DFT results

Within HSE06, GaCd₂AgSe₄ [No. 82] is found to have a calculated bandgap of 1.3 eV. When GaCd2AgSe4 (phase not stated) is measured, the band gap is 1.74 eV (77 K, approximate value). PbLa₂SrO₆ [No. 148] (constrained to the SrLa₂SnO₆ lattice) was studied in PBEsol0, where its calculated bandgap equals 5.0 eV. SnTi [No. 139] was studied in HSE06, where its calculated bandgap equals 0.0 eV. Nb [No. 229] (biaxially strained by -1% in the (001) plane) was studied in vdW-DF-cx, where its calculated bandgap equals 0.0 eV. Experimentally, unstrained Nb (Im-3m) has a band gap of 0 eV (a metal, no gap).